triclinic SnZr8Si7 (space group P-1), compare: mixture
functional: RPBE against the same mixture relaxed again
energy above the competing-phase mixture (RPBE): 51 meV/atom

SiTeS (space group C2/m)
functional: r2SCAN+rVV10
E_ST (hole): 0.08 eV
hole polaron level above the VBM: 0.58 eV

ZrFe4Al (space group F-43m)
functional: r²SCAN
volume per atom: 13.6 A^3/atom

hexagonal Ni6TbSi4 (space group P-6m2)
functional: r²SCAN
compression modulus: 187 GPa